DFT results

DFT-r2SCAN gives the silver indium chromium sulfide AgInCr4S8 in #216 a net magnetic moment of 0.9 μB per atom.

r²SCAN+rVV10 predicts that C11H12CoN2O4 in P-1 has a net magnetic moment of 0.0 μB per atom.

DFT-r2SCAN predicts that the barium chromium sulfide BaCr5S8 in #12 has a net magnetic moment of 0.0 μB per atom.

DFT-r2SCAN gives the lithium gadolinium uranium nitride Li6Gd2UN6 in #162 a net magnetic moment of 0.0 μB per atom.

r²SCAN+U predicts that the potassium iron titanium oxide KFeTi2O6 in #15 has a net magnetic moment of 0.0 μB per atom.

DFT-r2SCAN predicts that TiCe6Si2S14 in #143 has a net magnetic moment of 0.3 μB per atom.

r²SCAN+rVV10 predicts that ReP2H8Br6 in #225 has a net magnetic moment of 0.0 μB per atom.

DFT-r2SCAN predicts that WMgEuSrO6 in #216 has a net magnetic moment of 0.7 μB per atom.

DFT-r2SCAN gives the potassium thallium manganese oxide K4Tl3MnO8 in #12 a net magnetic moment of 0.0 μB per atom.

DFT-r2SCAN gives CaEuV2O8 in I-4m2 a net magnetic moment of 0.4 μB per atom.

DFT-r2SCAN predicts that the silver manganese chromium selenide AgMnCr4Se8 in #216 has a net magnetic moment of 1.1 μB per atom.

DFT-r2SCAN predicts that the Co-Pd-Pt compound Co2PdPt in #65 has a net magnetic moment of 1.2 μB per atom.

r²SCAN+U predicts that the strontium nickel chromium oxide SrNiCr2O8 in #148 has a net magnetic moment of 0.2 μB per atom.

DFT-r2SCAN predicts that the iron chromium germanide Fe2CrGe in #139 has a net magnetic moment of 0.5 μB per atom.

r²SCAN+U gives the rubidium strontium titanium fluoride RbSrTiF6 in #74 a net magnetic moment of 0.1 μB per atom.

DFT-r2SCAN gives Fe6CoRu in R-3m a net magnetic moment of 2.4 μB per atom.